{"formula": "potassium yttrium zinc bromide KYZnBr6", "sg": "#163", "xc": "r2SCAN+rVV10", "conduction-band effective mass parallel to the ab plane [m0]": 0.93, "effective mass of electrons along the crystallographic c axis [m0]": 10}
{"formula": "AcIrH4", "sg": "C2/c", "xc": "r2SCAN", "effective electron mass at 8° to the [10−1] direction [m0]": 0.20, "electron m* (∥ b) [m0]": 0.35, "effective electron mass at 4° to the [101] direction [m0]": 1.1}
{"formula": "Rb3ScTa2O8", "sg": "P-3m1", "xc": "r2SCAN", "conduction-band effective mass parallel to the ab plane [m0]": 0.99, "effective mass of electrons along the crystallographic c axis [m0]": 4.2}
{"formula": "CrZrF6", "sg": "I4/mmm", "xc": "r2SCAN+U", "conduction-band effective mass parallel to the ab plane [m0]": 6.4}
{"formula": "barium vanadium oxide BaVO3", "sg": "#20", "xc": "r2SCAN+U", "electron m* (∥ b) [m0]": 3.2, "effective mass of electrons along the crystallographic c axis [m0]": 3.3, "a-axis electron effective mass [m0]": 8.3}
{"formula": "thallium chromium sulfide Tl3CrS3", "sg": "#11", "xc": "r2SCAN+rVV10", "electron effective mass along a direction 14° from the reciprocal axis c* [m0]": 0.23, "electron m* (∥ b) [m0]": 0.27, "electron effective mass at 14° from the a axis [m0]": 0.58}
{"formula": "strontium tin bromide SrSnBr4", "sg": "#10", "xc": "r2SCAN+rVV10", "electron m* (∥ b) [m0]": 0.32, "electron effective mass at 3° from the c axis [m0]": 1.6, "effective electron mass at 3° to the a* axis [m0]": 12}
{"formula": "silver vanadium oxide Ag2V2O7", "sg": "#15", "xc": "r2SCAN", "electron m* (∥ b) [m0]": 0.71, "electron effective mass along a direction 11° from the reciprocal axis c* [m0]": 3.0, "electron effective mass at 11° from the a axis [m0]": 12}
{"formula": "BaK2S12O12", "sg": "#13", "xc": "r2SCAN", "effective mass of electrons along the crystallographic c axis [m0]": 4.0}
{"formula": "AgAuSe4", "sg": "P2/c", "xc": "r2SCAN", "electron effective mass at 14° from the a axis [m0]": 0.19, "electron effective mass along a direction 14° from the reciprocal axis c* [m0]": 0.34, "electron m* (∥ b) [m0]": 0.79}
{"formula": "Sc2GeS4", "sg": "Pnma", "xc": "r2SCAN", "electron m* (∥ b) [m0]": 0.74, "a-axis electron effective mass [m0]": 0.85, "effective mass of electrons along the crystallographic c axis [m0]": 0.97}
{"formula": "cadmium palladium oxide Cd2PdO4", "sg": "#55", "xc": "r2SCAN", "a-axis electron effective mass [m0]": 1.2, "effective mass of electrons along the crystallographic c axis [m0]": 1.2, "electron m* (∥ b) [m0]": 4.5}